Calculated properties

| compound | space group | case | functional | remark | result |
|---|---|---|---|---|---|
| Ca2Cu4Se3S | Cm, No. 8 | - | r2SCAN+rVV10 | - | hole eff. mass (directional harmonic avg.) 0.358 m_0; CaCu2S2–CaCu2Se2 mixing energy (P-3m1 endmembers as reference) 4.148 meV/atom |
| Mg2Ni3As | R-3m | - | MS-PBEl | - | V/N 13.5 Å3/atom |
| Sc2NbZn | P4/mmm, No. 123 | -2.4% isotropic strain within the (100) plane | PET-OMat-S (machine-learned potential) | without LO-TO splitting | highest Γ-point phonon frequency 236 cm^-1 |
| In6P5As | P-4m2, No. 115 | - | GGA-PBEsol | - | formation energy -0.20 eV per atom |
| MgSc2GeO6 | P-3m1, No. 164 | -1.6% isotropic strain within the (0001) plane | rigid-ion Morse (force field) | - | lowest ω_opt(Γ) (< 0 if imaginary) -65.53 cm^-1 |
| Ni2PdO4 | Cmmm | - | GAM | not the ground state; doubtful: the cell and its end members may not have kept one structure | Ni3O4–Pd3O4 mixing energy (Cmmm endmembers as reference) 17.95 meV/atom |
| BaTiN2 | P4/nmm | - | r²SCAN | doubtful | hole eff. mass (directional harmonic avg.) 0.848 m_0 |
| Cd3Al3Bi3SeS2 | Cm | - | GGA-PBEsol | - | formation energy -0.29 eV per atom |
| MoBr3 | R-3c | - | r2SCAN+rVV10 | not the ground state | largest on-site spin moment 2.424 Bohr magnetons |
| CdZn3Si2O8 | R-3m, No. 166 | - | PET-OMAD-S (machine-learned potential) | - | GH 64.79 GPa; Young's modulus (Voigt–Reuss–Hill average) 174.4 GPa; C11 294.1 GPa; C12 138.3 GPa; C13 141.3 GPa; C33 265.4 GPa |
| MnPtO4 | P-1, No. 2 | - | r²SCAN | doubtful | electron effective mass m* 1.37 m_0 |
| Al4CN2O | I-42m | at 9 GPa | r²SCAN | - | V/N 10.3 Å3/atom |
| Sr2PdAuN | P4/mmm | - | HSE12 | - | lowest ω_opt(Γ) (< 0 if imaginary) -141.6 cm^-1 |
| BaPbBO3Br | P3, No. 143 | -2.4% isotropic strain within the (0001) plane | GGA-PBEsol | - | V/N 21.9 Å3/atom |
| CaSb2SnO6 | R3, No. 146 | - | r²SCAN | - | V/N 16.5 Å3/atom |
| SnSb2O6 | C2/c, No. 15 | - | optB88-vdW | doubtful: it includes the strain energy of another functional's geometry | formation energy -1.52 eV per atom |